Simulation summary

Ir(CH2CHCH2)3* + O* → Ir(CH2CHCH2)2(CH2CHCH)* + OH* on Ir(211) predosed to 7.7 O per nm², cell cross-section 1.82 nm^2 | rev-vdW-DF2 (remark: a lower path, on which other bonds change too, may exist) | C-H distance in the transition state (breaking bond) 1.35 Å | H-O distance in the transition state (forming bond) 1.29 Å | magnitude of the transition state's imaginary frequency (rigid slab) 1503 cm-1 | net Bader charge on the adsorbate in the transition state -0.39 e | zero-point correction to the forward barrier -0.17 eV
H abstraction, Mo((CH3)3CN)2(N(CH3)2)2(ads) → Mo(CH3C(CH2)(CH3)N)((CH3)3CN)(N(CH3)2)2(ads) + H(ads), on Mo(321) with 7.8 O atoms/nm² preadsorbed, cell cross-section 1.67 nm^2 | rev-vdW-DF2 (remark: the layer rearranges into a higher form than its reference, and a lower one may exist) | C-H distance in the transition state (breaking bond) 1.57 Å | magnitude of the transition state's imaginary frequency (rigid slab) 1137 cm-1 | net Bader charge on the adsorbate in the transition state -1.46 e | zero-point correction to the forward barrier -0.17 eV
reaction Rh(EtCp)* + O* → Rh(cyclo[C(CHCH3)CHCHCHCH])* + OH* on Rh(100) | rev-vdW-DF2 (remark: the barrier may be too low, as DFT didn't follow the whole path) | C-H distance in the transition state (breaking bond) 1.50 Å | H-O distance in the transition state (forming bond) 1.13 Å | magnitude of the transition state's imaginary frequency (rigid slab) 796 cm-1 | net Bader charge on the adsorbate in the transition state -0.40 e | zero-point correction to the forward barrier -0.14 eV
CH3NCH2* → CH3NCH* + H* on Al/Cu-terminated θ-CuAl2(101) | rev-vdW-DF2 | C-H distance in the transition state (breaking bond) 1.60 Å | magnitude of the transition state's imaginary frequency (rigid slab) 883 cm-1 | net Bader charge on the adsorbate in the transition state -1.32 e | zero-point correction to the forward barrier -0.19 eV
reaction Ni(iPr-amd)2* → Ni(CH3CH(CH2)NC(CH3)NCH(CH3)CH3)(iPr-amd)* + H* on Al/Ni-terminated NiAl(110) precovered with 3.0 C2H5 per nm², 1.64 nm² cell, iPr-amd: N,N'-diisopropylacetamidinate | rev-vdW-DF2 (remark: the surface itself rearranges) | C-H distance in the transition state (breaking bond) 1.52 Å | magnitude of the transition state's imaginary frequency (rigid slab) 1035 cm-1 | net Bader charge on the adsorbate in the transition state -0.54 e | zero-point correction to the forward barrier -0.14 eV
cyclo[CH2CH2CH2CH2CH2CH]* + * → cyclo[CH2CH2CH2CH2CHCH]* + H* on Si/Ti-terminated TiSi2(131) in the C54 structure, Miller indices referred to axes with a < b < c | rev-vdW-DF2 | C-H distance in the transition state (breaking bond) 1.58 Å | magnitude of the transition state's imaginary frequency (rigid slab) 789 cm-1 | net Bader charge on the adsorbate in the transition state -0.50 e | zero-point correction to the forward barrier -0.17 eV
reaction Ru(CH2CHCHCH2)(PhEt)* → Ru(cyclo[C(CH2CH2)CHCHCHCHCH])(CH2CHCHCH2)* + H* on Ru(10-15) precovered with 11.8 H per nm², 1.69 nm² cell, PhEt: ethylbenzene | rev-vdW-DF2 | C-H distance in the transition state (breaking bond) 1.58 Å | magnitude of the transition state's imaginary frequency (rigid slab) 819 cm-1 | net Bader charge on the adsorbate in the transition state -0.42 e | zero-point correction to the forward barrier -0.15 eV